First-principles data

Task: estimate the ωB97M-V//ωB97X-D3(BJ) result for gaseous RuEt⁺ (triplet, rearranged, cation of: ethylruthenium) (remark: the singlet is spin-contaminated, so the true gap is probably about twice this).
Answer: S–T gap E_singlet − E_triplet (without ZPVE) 0.37 eV

Q: What does PBE0-D3(BJ)//ωB97X-D3(BJ) give for gaseous RuF5⁺ (triplet, cation of: ruthenium pentafluoride) (remark: the singlet is spin-contaminated, so the true gap is probably about twice this)?
A: The S–T gap E_singlet − E_triplet (without ZPVE) is 0.30 eV.

Task: estimate the ωB97M-V//ωB97X-D3(BJ) result for gaseous ReCl5 (name: rhenium pentachloride) (remark: the singlet is spin-contaminated, so the true gap is probably about twice this).
Answer: S–T gap E_singlet − E_triplet (without ZPVE) 0.31 eV

Task: estimate the PBE0-D3(BJ)//ωB97X-D3(BJ) result for gaseous ZrCl(OMe) (name: chloro(methoxo)zirconium) (remark: the singlet is spin-contaminated, so the true gap may differ much; a ground state's spin is unsure).
Answer: S–T gap E_singlet − E_triplet (without ZPVE) 0.13 eV

Task: estimate the ωB97M-V//ωB97X-D3(BJ) result for gaseous IrF3 (name: iridium trifluoride) (remark: the singlet is spin-contaminated, so the true gap is probably about twice this).
Answer: S–T gap E_singlet − E_triplet (without ZPVE) 0.36 eV

Q: What does B2GP-PLYP-D3(BJ)//ωB97X-D3(BJ) give for gaseous WCl5(AsH3)⁻ (triplet, anion of: (arsine)pentachlorotungsten) (remark: the singlet is spin-contaminated, so the true gap is probably about twice this)?
A: The S–T gap E_singlet − E_triplet (without ZPVE) is 0.30 eV.

Task: estimate the r²SCAN-D4//ωB97X-D3(BJ) result for gaseous MoSCl3⁻ (triplet, anion of: trichlorosulfidomolybdenum) (remark: the singlet is spin-contaminated, so the true gap is probably about twice this).
Answer: S–T gap E_singlet − E_triplet (without ZPVE) 0.33 eV

Q: What does r²SCAN-D4//ωB97X-D3(BJ) give for gaseous V(OMe)3 (name: trimethoxovanadium) (remark: the singlet is spin-contaminated, so the true gap may differ much)?
A: The S–T gap E_singlet − E_triplet (without ZPVE) is 0.27 eV.